Formula; Space group; Case; Theory; NQCC of ¹¹⁵In [MHz]; Site spin magnetisation (Voronoi-cell integration) [electrons]
bixbyite indium oxide; Ia-3, No. 206; pair made of an O self-interstitial and a Ga-for-In substitution (O_i–Ga_In), charge +1, spin 1/2, on the In site with 6 O at a mean 2.19 Å, about C1 symmetry, nucleus: In with 6 O at 2.09 to 2.23 Å, 3.17 Å from the atom with the most spin; r2SCAN on HSE06 geometries; 166; 0.000